Calculated properties

| Compound | Space group | Method | Result |
|---|---|---|---|
| LiMgIrO4 | Imma | r2SCAN shifted to the HSE06 gap | na(589 nm) 2.18; index of refraction for b-polarized light (589 nm) 2.45; refractive index at 589 nm for light polarized along c 2.93 |
| SmRbGeSe4 | No. 19 | r2SCAN+rVV10 | absolute value of the nuclear quadrupole coupling constant of germanium 10.4 MHz; frequency of the uppermost Ge NQR line 1.63 MHz |